Calculated properties

formula & case & method & d_avg(La–OH) [Å] & average La–Ow bond distance [Å] & mean number of H-bonds donated by the solute to the outer waters & avg. no. of H-bonds accepted from outer H₂O \\
\hline
[La(OH)(H₂O)₇]²⁺(aq) & trigonal dodecahedral, S = 0 & B3LYP-D4/C-PCM with 12 explicit outer waters & 2.450 & 2.679 & 14.5 & 7.5 \\